Calculated properties

We ran HISS on C4Cl3CoO4Ge (R3) and found that its calculated smallest direct gap is 5.417 eV. When C46H26Br6N8O12 (P-1) (under an applied pressure of 3 GPa) is calculated with rVV10, the calculated smallest direct gap is 1.211 eV. We ran GW (G0W0 from r2SCAN) on C8H18N2O4 (C2/m) (at 4 GPa) and found that its calculated smallest direct gap is 7.832 eV. We ran mBJ on Al8P5As3 (Pm) and found that its calculated smallest direct gap is 2.166 eV.